HSE06 predicts that Cs2AgAuO2 (Imm2) has a calculated lowest direct bandgap of 2.62 eV.